Task: estimate the r2SCAN result for HfO2 (P21/c) (baddeleyite structure, axes a < b < c, β = 100°, in tension along [10-1], other stresses relaxed) (remark: not checked against measurements; the functionals may not fail in the same way).
Answer: ε_eng at peak tensile stress 10.4 %

Task: estimate the a collision-limit estimate on CCSD(T)//PBE0-D3(BJ) result for the gas-phase reaction CrBr3 → CrBr2 + Br (remark: not checked against measurements; the program warned about an electronic state).
Answer: log10 of an upper bound on the high-pressure rate constant in s⁻¹ at 200 °C -3.9, log10 of an upper bound on the high-pressure rate constant in s⁻¹ at 300 °C -0.3 and log10 of an upper bound on the high-pressure rate constant in s⁻¹ at 400 °C 2.3

Task: estimate the DD-PBE0 on HSE06 geometries result for interstitial Fe in 4H-SiC (P63mc) (4H polytype, charge -1, spin 1/2, about C1 symmetry, nucleus: Si with 4 C at 1.78 to 1.90 Å, 3.8 Å from the atom with the most spin) (remark: the isotropic part lacks core polarization).
Answer: ²⁹Si isotropic hyperfine coupling constant -24.7 MHz and ²⁹Si anisotropic hyperfine parameter b (with A∥ = a + 2b) -1.76 MHz

Q: What does LC-ωPBE-D3(BJ)/SMD//B3LYP-D4 give for Ge-Si bond oxidation by H2O2 + F⁻ (aqueous, SiGe cluster model GeH2(SiH3)-SiH3) (extra explicit H2O: 3, etchant: 1 M and preassociated, oxidation: multistep) (remark: this method missed its lab check; no saddle was found, so a constrained structure stands in for it)?
A: The free-energy change at 25 °C on going from the isolated reactants to the third transition state (formation of the Si-O bond) is 80.9 kJ mol⁻¹.

Q: What does ωB97M-V//ωB97X-D3(BJ) give for gaseous ZrF4(NMe3) (name: tetrafluoro(trimethylamine)zirconium)?
A: The energy of the optimised cation (weakly bound fragments) relative to the cation at the neutral geometry is -1.94 eV.

Q: What does RPBE//r²SCAN+rVV10 give for OH-bearing a-Ta2O5 + 1.6 HF(ads)/nm² in a rearranged geometry (surface unit cell of 1.27 nm²) (remark: one patch of a glass that a learned potential made)?
A: The ΔV_vac relative to the unmodified surface, referenced to the bulk-like potential in the slab interior is 0.51 eV.

Q: What does rev-vdW-DF2//r²SCAN+rVV10 give for H2O2 adsorbed on hydroxylated α-cristobalite SiO2(101) with 4.9 single Si–OH groups per nm² (molecularly adsorbed at 0.61 per nm²) (remark: the same calculation in r2SCAN+rVV10 missed its lab check)?
A: The energy of adsorption, negative when adsorption is favorable is -0.71 eV.

Task: estimate the HSE06 on r²SCAN geometries result for an O atom (bonded to 1 In, 1 Ga and 1 Zn; 2.44 Å from the defect) at interstitial H (charge -1; as H on metal; nearest metals Ga at 1.7 Å, In at 1.8 Å, Zn at 2.7 Å, In at 3.2 Å and In at 3.3 Å) in In-Ga-Zn oxide (amorphous, 3:1:1 metal atomic ratio) (remark: such values missed their lab check; a learned potential made the glass; usually not the lowest form at this charge).
Answer: oxygen-17 quadrupolar coupling C_Q 3.75 MHz

Q: What does TASK on r²SCAN+rVV10 geometries give for a T-phase (P4mm) PbTiO3 (001) layer between two grounded Pt (001) contacts (17 cation planes thick, ending in PbO, fcc Pt strained to fit the film, abrupt single-domain model, with Ca in place of all the outermost cations at its top interface, at the bottom electrode) (remark: the same calculation in r2SCAN+rVV10 missed its lab check; carriers spilled into the film in r2SCAN+rVV10, so barriers and fields reflect a pinned band edge, not the interface; includes any change in the interface's bonding)?
A: The change in the interfacial barrier EC − EF on ferroelectric switching (P away from minus toward the electrode) is 0.05 eV.

Task: estimate the ωB97M-V/SMD//B3LYP-D4 result for the Zr–N bond-breaking step in wet etching of surface-oxidized zirconium nitride by aqueous H2O2 (Zr(OH)3-NHZr(OH)3 cluster, no O–O scission) (microsolvated by 3 extra waters, 1 mol/L etchant, metal binds the entering ligand first) (remark: this method missed its lab check; in ωB97M-V/SMD it lies below a neighboring minimum, so is no barrier from that side; includes the metal's uptake of water; the metal may hold too few waters; forms with a further bridge, which can be much lower, were left out).
Answer: ΔG(TS3) vs. separated reactants (Zr–O formation, H transfer, 25 °C) -160.0 kJ mol⁻¹

Task: estimate the r2SCAN result for an O atom (bonded to 1 In and 3 Zn; 3.10 Å from the defect) at interstitial H (charge +1; as a hydroxyl; nearest metals Ga at 2.3 Å, Ga at 2.7 Å, Zn at 2.7 Å, In at 2.8 Å and Zn at 3.0 Å) in amorphous InGaZnO4 quenched at 270 K/ps (remark: not checked against measurements; a learned potential made the glass; without the cell's charged background, about 0.2 eV higher per unit of positive charge; with the core hole its sign may differ).
Answer: O 1s XPS binding energy shift (initial-state approximation) referenced to the mean of all O sites in the defect-free film 0.52 eV and O 1s binding energy shift without final-state effects, relative to the same atom in the absence of the defect 0.36 eV

Task: estimate the HSE06 on r²SCAN geometries result for a Ga atom (bonded to 4 O; 3.09 Å from the defect) at an O vacancy holding one H (charge -1; as H on metal; the missing O was bonded to 1 In, 1 Ga and 1 Zn; nearest metals Zn at 1.5 Å, Ga at 1.6 Å, In at 2.4 Å, Ga at 3.1 Å and Zn at 3.3 Å) in In-Ga-Zn oxide (amorphous, 1:3:2 metal atomic ratio) (remark: such values missed their lab check; a learned potential made the glass; the structure isn't a minimum in HSE06; metals trap two of the electrons, and in HSE06 such forms are almost never as stable as charge +1).
Answer: gallium-71 quadrupolar coupling C_Q 16.5 MHz

Q: What does rev-vdW-DF2//r²SCAN+rVV10 give for the reaction O-H* + MoOCl4 → O-MoCl4(OH)* on amorphous WO3 with 4.1 OH per nm² (a model of tungsten's native oxide) (1.46 nm² cell) (remark: not checked against measurements; one patch of a glass that a learned potential made; other bonds change too)?
A: The energy of the adsorbed products relative to the separated reactants is -0.21 eV.

Task: estimate the LAK result for rhombohedral Mo3Se4 (R-3) (at the r2SCAN equilibrium geometry).
Answer: ballistic conductance per unit area across the (0001) plane 0.0795 ×10¹⁵ S/m², ballistic conductance per unit area across the (10-10) plane 0.103 ×10¹⁵ S/m², ballistic conductance per unit area across the (11-20) plane 0.102 ×10¹⁵ S/m² and ballistic conductance per unit area across the (10-11) plane 0.0925 ×10¹⁵ S/m²

Task: estimate the ωB97M-V//ωB97X-D3(BJ) result for the gas-phase dissociation LaH(OMe)2⁻ → LaH(OMe)⁻ + OCH3 (remark: not checked against measurements).
Answer: energy of dissociation at 0 K 4.57 eV

Task: estimate the PBEsol result for a 5-atom Ag cluster on hydroxylated α-Al2O3(0001), with 15.3 bridging OH per nm² (unreacted with the surface) (remark: the same calculation in r2SCAN+rVV10 missed its lab check; the flat form isn't level).
Answer: energy of the heaped or upright form less the flat-lying form -0.31 eV

Q: What does binary-encounter-Bethe (BEB) theory on Hartree-Fock orbitals with an ωB97M-V threshold give for gaseous Se(OEt)2 (name: diethoxoselenium) (remark: not checked against measurements)?
A: The total EI cross section (70 eV) is 17.0 Å², the total EI cross section (100 eV) is 16.8 Å², the total EI cross section (200 eV) is 13.6 Å², the total EI cross section (500 eV) is 8.05 Å² and the total EI cross section (1000 eV) is 4.90 Å².

Task: estimate the r²SCAN+rVV10 result for a bilayer of α-In2Se3-type Ga2Se3 (fourfold side down) on α-In2Se3-type Ga2Se3 (fourfold side up) with its upper layer shifted 7/12 of the cell's long diagonal from AcBbA AcCbA stacking (sites lettered from the bottom, anions in capitals, AcBbA BaAcB is at 1/3) (remark: not checked against measurements).
Answer: energy relative to AcBbA BaAcB stacking 7.83 meV per unit cell and interlayer spacing d (between the facing atomic planes) 3.357 angstrom

Task: estimate the PBEsol result for Mg-Hf co-doped wurtzite AlN with 16.7% Mg and 16.7% Hf on the cation sites (single-domain (0001) epitaxial film, +2% biaxial strain, alloy modeled by one Al32Mg8Hf8N48 SQS) (remark: not checked against measurements).
Answer: elastic stiffness C11 275 GPa, elastic stiffness C12 124 GPa, elastic stiffness C13 120 GPa, elastic stiffness C33 155 GPa and elastic stiffness C44 105 GPa

Q: What does DD-PBE0 on HSE06 geometries give for a vacancy of O next to a vacancy of Zr in monoclinic ZrO2 (P21/c) (charge -3, spin 1/2, on the O site with 3 Zr at a mean 2.09 Å, about C1 symmetry, nucleus: Zr with 6 O at 2.04 to 2.26 Å, with the most spin) (remark: hardly checked against measurements for such a metal; much of the isotropic part may be the PAW potential's error; the isotropic part is numerically unsure by about 3 MHz; the orbital term is left out, and may be large; the isotropic part lacks core polarization)?
A: The a_iso(⁹¹Zr) is -91.0 MHz.

Task: estimate the r2SCAN result for a single interstitial Zn atom in a-Si3N4 (total cell charge +2, mean over cells of the lowest-energy site) (remark: a learned potential made the glass; the guest binds to a flaw of the glass in some cells).
Answer: atoms-in-molecules (AIM) charge on Zn 1.17 e and total magnetisation 0 Bohr magnetons

Task: estimate the a collision-limit estimate on ωB97M-V//PBE0-D3(BJ) result for the gas-phase reaction RhCp(CO)(CNMe) → RhCp(CO) + CNMe (CNMe: methyl isocyanide) (remark: not checked against measurements; a ground state's spin is unsure).
Answer: log10 of an upper bound on the high-pressure rate constant in s⁻¹ at 200 °C -6.2, log10 of an upper bound on the high-pressure rate constant in s⁻¹ at 300 °C -2.0 and log10 of an upper bound on the high-pressure rate constant in s⁻¹ at 400 °C 0.9

Q: What does HSE06 on r²SCAN+rVV10 geometries give for Dy-doped antipolar orthorhombic Pbca Hf0.5Zr0.5O2 with 6.25% Dy on the cation sites and 1.56% charge-compensating O vacancies on the O sites (zero stress, one Hf15Zr15Dy2O63 special quasirandom structure (SQS)) (remark: not checked against measurements)?
A: The E − E_Pca2_1 is -6.4 meV per formula unit.

Q: What does r²SCAN+rVV10 give for the reaction Si-Si + HF → Si-F + H-Si of one molecule with one Si-Si bond in amorphous H12Si108 (a-Si:H, 10 at.% H) (at one 2.36 Å bond picked as typical, with the attacked Si bonded to 4 Si, and the leaving Si to 4 Si at angles of 88°, 102° and 111° to the bond, at the transition state) (remark: a learned potential made the glass; the highest of 2 saddles)?
A: The magnitude of the imaginary frequency with all other glass atoms fixed is 1161 cm^-1, the distance d between the Si at the site of attack and the leaving Si is 2.59 angstrom, the r(Si_attacked–F_molecule) is 2.56 angstrom, the distance between the F of the molecule and the transferred H is 1.36 angstrom and the d(Si_leaving–H_transferred) is 1.84 angstrom.